Formula  Symmetry  System  Method  Remark  Result
Z phase (CrTaN)  -  (001)-oriented surface  r2SCAN  -  surface energy 1.1 J/m²
Al(AsF6)F2  P-1  -  r2SCAN  -  bulk modulus 18 GPa
PtGaSi2  C2/m, No. 12  -  r2SCAN  -  energy of formation -0.3 eV per atom
RbK2LiGe2Si2  Pnma  (101) surface  r2SCAN  may be polar  surface energy 0.3 J/m²
LiGa4PbAs3  P-43m  -  r2SCAN  -  bulk modulus 54 GPa
Co2GeS4  I-4, No. 82  -  HSE06  -  theoretical band gap 2.0 eV
Ho3Fe11B4  P6/mmm, No. 191  -  r2SCAN  4f moments left out; the magnetic order is undecided  net moment 0.7 μB per atom
Li2S  P-3m1, No. 164  (01-11)-oriented surface  r2SCAN  perhaps lowered by a distortion  surface energy 0.3 J/m²
LiWSbO6  P312, No. 149  -  r2SCAN  -  density 6.15 g/cm³; energy above competing phases 153 meV/atom; cohesive energy 5.15 eV/atom
YThFe2Rh2GeSi3  P4mm, No. 99  -  r2SCAN  -  net moment 0.5 μB per atom
BaZrWN4  P1, No. 1  -  r2SCAN  -  energy of formation -1.2 eV per atom
AgCu2AsS4  I-4, No. 82  -  r2SCAN  -  net moment 0.0 μB per atom
BaY2SnSe6  Pnma, No. 62  -  r2SCAN  -  volume 29 Å³ per atom
Ca3MoO5  P21/c  -  r2SCAN  -  largest atomic moment 0.99 μB; magnetisation 0.00 T; lead of parallel spins over the best other order -5 meV per magnetic atom
LiBe2AlO4  R-3m, No. 166  -  r2SCANh  -  theoretical least direct gap 9.05 eV; density 3.25 g/cm³; energy above competing phases 36 meV/atom
LiRuGe  Cmcm, No. 63  -  r2SCAN  -  density 7.54 g/cm³; energy above competing phases 1 meV/atom; cohesive energy 4.24 eV/atom; states at Fermi level 0.29 per eV per atom
ScMg3TiSb4  P3m1, No. 156  -  r2SCAN+rVV10  -  volume 25 Å³ per atom
Sr3NiO4  Pnnm, No. 58  -  r2SCAN+U  -  energy of formation -2.6 eV per atom
MoOBr2  C2/c, No. 15  -  HSE06+D3  -  energy of formation -1.1 eV per atom
BaRh2Si2  P2_1/c, No. 14  -  r2SCAN  -  shear modulus 44 GPa; Young's modulus 117 GPa
Sc2ZrTaN5  P1, No. 1  without spin polarization  r2SCAN  -  density 6.38 g/cm³; cohesive energy 6.83 eV/atom
MnCuZnP2  P2_1/c, No. 14  -  r2SCAN+rVV10  -  largest atomic moment 2.29 μB; magnetisation 0.00 T; size of the spin polarisation at Fermi level 0.00 %; lead of parallel spins over the best other order -29 meV per magnetic atom
Na2BeS2  Ibam, No. 72  -  HSE06  -  theoretical band gap 4.6 eV
ordered Zr0.5Ti0.5CrAs  Pmc2_1, No. 26  (111)-oriented surface  r2SCAN  -  surface energy 1.6 J/m²